compound & symmetry & case & method & remark & result & measured \\
\hline
tetragonal CaTiO3 perovskite & - & - & DD-r2SCANH & - & calculated bandgap energy 4.27 eV & CaTiO3 (perovskite, Pnma): band gap 3.49 eV (commercial sample) \\
CoNi3Cu2 & Pmn2_1, #31 & (100) surface plane, d_slab = 4.9 Å & HSE03 & doubtful & work function Φ 4.25 eV & - \\
RhSn2 & I4/mcm & - & PBEsol+DMFT & - & largest screened d-shell local moment in the paramagnetic phase 0.047 μB; largest equal-time local magnetic moment of any d shell 1.154 μB; ratio of the quasiparticle effective mass to the band mass 1.059 & - \\
Ta2W3MoN6 & Cm & - & HSE12s & - & DOS near EF (about ±0.4 eV) 0.390 states/eV per atom & - \\